According to r²SCAN, orthorhombic CoPdGe2 (Pmc21) has a shear elastic modulus of 76.0 GPa, an elastic modulus of 193 GPa, a Poisson coefficient of 0.27, a crystallographic density D_x of 8.88 g/cm3, a K of 138 GPa and a universal anisotropic index of 0.60.
At the r2SCAN+rVV10 level, orthorhombic La4P3F (Cmmm) shows an electric field gradient V_zz at F of 0.57 ×10²¹ V/m² and an asymmetry parameter η of the F EFG tensor of 0.17.
According to r2SCAN+U, monoclinic BaCdPuO5 (C2/c) has a n(Pu 5f) per atom summed over filled states of 4.7, an occupied Pu 5f band centre relative to the VBM of -1.92 eV, a n(O 2p) per atom summed over filled states of 4.8 and an occupied O 2p band centre relative to the VBM of -2.37 eV.
At the r2SCAN+U level, tetragonal Ba2MnTaO6 (I4/mmm) shows a nearest-neighbour Mn–O distance of 1.95 Å, a nearest-neighbour Ta–O distance of 1.97 Å and a nearest-neighbour Ba–O distance of 2.80 Å.
At the r²SCAN level, K3CuGe4 (Pmmn) shows an energy offset between the first and second valence bands of 0.00 eV.
At the r²SCAN level, monoclinic Na2SeS3 (P21/c) shows an electric field gradient V_zz at Se of -27.8 ×10²¹ V/m² and an asymmetry parameter η of the Se EFG tensor of 0.05.
According to r²SCAN, orthorhombic Ba3Mg (Cmcm) has a partial DOS of Ba 5d states at E_F per eV and Ba atom of 0.89.
According to r2SCAN+rVV10, tetragonal Tl2AgScCl6 (I4/m) has a m_h* (ab plane) of 1.5 m_0.
According to r²SCAN, tetragonal Sr2ScMg3Sn4 (P-4m2) has an electronic density of states N(E_F) with SO coupling of 0.30 per eV per atom.
At the HSE06 level, KSn2VF8 (P-1) shows a calculated bandgap of 3.45 eV.
At the GW (G0W0 from r2SCAN) level, rhombohedral In3GaO6 (R-3) shows a calculated bandgap of 3.30 eV.
According to r²SCAN, orthorhombic W2Co5Ir (Amm2) has a volume dependence of the magnetic moment, ∂ln m/∂ln V of 3.35 and a K of 257 GPa.